Within LAK on r²SCAN geometries, a Ga atom (bonded to 4 O at 1.82 to 1.90 Å) in underdense amorphous InGaZnO4 of density 5.24 g/cm³ (undefected host, quenched structure no. 1) (remark: such values missed their lab check; a learned potential made the glass; the sign means little, as η is near 1) is found to have a NQCC C_Q for Ga-71 of -10.9 MHz.

A Ga atom (bonded to 4 O at 1.83 to 1.88 Å) (the higher in coupling of 2 such) in amorphous oxide with a metal composition of In:Ga:Zn = 1:3:2 (undefected host, quenched structure no. 1) was studied in r²SCAN with semicore states (remark: such values missed their lab check; a learned potential made the glass), where its NQCC C_Q for Ga-71 equals -16.3 MHz.

A Ga atom (bonded to 4 O; 3.05 Å from the defect) at interstitial H (charge +1; as a hydroxyl; nearest metals Zn at 2.4 Å, In at 2.6 Å, In at 2.6 Å, Ga at 2.9 Å and Ga at 3.0 Å) in amorphous oxide with a metal composition of In:Ga:Zn = 1:2:1 was studied in LAK on r²SCAN geometries (remark: such values missed their lab check; a learned potential made the glass), where its NQCC C_Q for Ga-71 equals 13.2 MHz.

A Ga atom (bonded to 4 O; 3.46 Å from the defect) at an O vacancy (charge +2; the missing O was bonded to 2 In and 2 Zn; nearest metals In at 2.0 Å, Zn at 2.4 Å, In at 2.5 Å, Zn at 3.2 Å and Zn at 3.3 Å) in amorphous oxide with a metal composition of In:Ga:Zn = 1:1:2 was studied in r2SCAN (remark: such values missed their lab check; a learned potential made the glass; includes a lasting rearrangement of the glass), where its NQCC C_Q for Ga-71 equals 30.1 MHz and its quadrupolar asymmetry parameter η_Q equals 0.55.

A Ga atom (bonded to 4 O; 3.11 Å from the defect) at interstitial H (charge -1; as H on metal; nearest metals Ga at 1.6 Å, Ga at 2.6 Å, Ga at 3.1 Å, Ga at 3.2 Å and Ga at 3.3 Å) in non-crystalline In-Ga oxide of metal composition In:Ga = 1:5 was studied in LAK on r²SCAN geometries (remark: such values missed their lab check; a learned potential made the glass; usually not the lowest form at this charge), where its NQCC C_Q for Ga-71 equals -10.1 MHz.

A Ga atom (bonded to 4 O at 1.79 to 1.87 Å) (the lower in coupling of 2 such) in amorphous In-Ga-Zn oxide (In:Ga:Zn = 2:1:2) (defect-free, quenched sample 4) was studied in r²SCAN with semicore states (remark: such values missed their lab check; a learned potential made the glass), where its NQCC C_Q for Ga-71 equals -23.5 MHz.

Within HSE06 on r²SCAN geometries, a Ga atom (bonded to 5 O; 3.54 Å from the defect) at an O vacancy holding one H (charge -1; as H on metal; the missing O was bonded to 2 Ga and 1 Zn; nearest metals Ga at 1.3 Å, Ga at 2.0 Å, Zn at 2.1 Å, Ga at 3.1 Å and Ga at 3.3 Å) in non-crystalline Ga-Zn oxide of metal composition Ga:Zn = 2:1 (remark: such values missed their lab check; a learned potential made the glass; metals trap two of the electrons, and in HSE06 such forms are almost never as stable as charge +1) is found to have a NQCC C_Q for Ga-71 of -6.5 MHz.

A Ga atom (bonded to 4 O; 2.88 Å from the defect) at an O vacancy holding one H (charge -1; as H on metal; the missing O was bonded to 1 In and 3 Ga; nearest metals In at 2.0 Å, Ga at 2.1 Å, Ga at 2.2 Å, Ga at 2.4 Å and Ga at 3.2 Å) in non-crystalline In-Ga oxide of metal composition In:Ga = 1:2 was studied in LAK on r²SCAN geometries (remark: such values missed their lab check; a learned potential made the glass; metals trap two of the electrons, and in HSE06 such forms are almost never as stable as charge +1), where its NQCC C_Q for Ga-71 equals 15.0 MHz.

A Ga atom (with a share of the trapped electrons; neighbours O at 1.86, 1.89 and 1.97 Å; nearest metal Ga at 2.58 Å; 1.31 Å from the defect) at an O vacancy (charge 0; the missing O was bonded to 2 Ga and 1 Zn; nearest metals Ga at 1.3 Å, Ga at 1.3 Å, Zn at 3.0 Å, Zn at 3.0 Å and Zn at 3.5 Å) in amorphous In-Ga-Zn oxide (In:Ga:Zn = 1:3:6) was studied in LAK on r²SCAN geometries (remark: such values missed their lab check; a learned potential made the glass; includes a lasting rearrangement of the glass), where its NQCC C_Q for Ga-71 equals 18.4 MHz and its quadrupolar asymmetry parameter η_Q equals 0.59.

A Ga atom (bonded to 4 O at 1.83 to 1.86 Å) in non-crystalline Ga-Zn oxide of metal composition Ga:Zn = 1:1 (undefected host, quenched structure no. 1) was studied in LAK on r²SCAN geometries (remark: such values missed their lab check; a learned potential made the glass), where its NQCC C_Q for Ga-71 equals 10.7 MHz.

A Ga atom (bonded to 5 O at 1.83 to 2.26 Å) in a-Ga2O3 (undefected host, quenched structure no. 4) was studied in HSE06 on r²SCAN geometries (remark: such values missed their lab check; a learned potential made the glass), where its NQCC C_Q for Ga-71 equals -18.2 MHz.

Within LAK on r²SCAN geometries, a Ga atom (bonded to 5 O; 3.84 Å from the defect) at an O vacancy (charge 0; the missing O was bonded to 4 In; nearest metals In at 1.9 Å, In at 2.1 Å, In at 2.2 Å, In at 2.6 Å and In at 3.6 Å) in non-crystalline In-Ga oxide of metal composition In:Ga = 2:1 (remark: such values missed their lab check; a learned potential made the glass; it may ionize in a larger cell; the sign means little, as η is near 1) is found to have a NQCC C_Q for Ga-71 of -7.7 MHz.

Within r2SCAN, a Ga atom (bonded to 4 O at 1.84 to 1.88 Å) in amorphous oxide with a metal composition of In:Ga:Zn = 5:1:6 (undefected host, quenched structure no. 4) (remark: such values missed their lab check; a learned potential made the glass) is found to have a NQCC C_Q for Ga-71 of -12.4 MHz and a quadrupolar asymmetry parameter η_Q of 0.62.

Within LAK on r²SCAN geometries, a Ga atom (bonded to 4 O at 1.81 to 1.87 Å) (the higher in coupling of 2 such) in amorphous oxide with a metal composition of In:Ga:Zn = 3:1:1 (undefected host, quenched structure no. 3) (remark: such values missed their lab check; a learned potential made the glass) is found to have a NQCC C_Q for Ga-71 of 12.6 MHz.

A Ga atom (bonded to 4 O; 3.87 Å from the defect) at an O vacancy holding one H (charge +1; as H on metal; the missing O was bonded to 1 In and 2 Ga; nearest metals Zn at 2.0 Å, In at 2.3 Å, Ga at 2.7 Å, Ga at 3.1 Å and Ga at 3.4 Å) in amorphous oxide with a metal composition of In:Ga:Zn = 1:4:1 was studied in r2SCAN (remark: such values missed their lab check; a learned potential made the glass; includes a lasting rearrangement of the glass), where its NQCC C_Q for Ga-71 equals 17.6 MHz and its quadrupolar asymmetry parameter η_Q equals 0.39.

A Ga atom (bonded to 5 O; 3.63 Å from the defect) at interstitial H (charge -1; as H on metal; nearest metals Zn at 1.6 Å, In at 2.3 Å, In at 2.6 Å, Ga at 3.4 Å and In at 3.6 Å) in amorphous In-Ga-Zn oxide (In:Ga:Zn = 2:2:1) was studied in LAK on r²SCAN geometries (remark: such values missed their lab check; a learned potential made the glass; usually not the lowest form at this charge), where its NQCC C_Q for Ga-71 equals -13.0 MHz.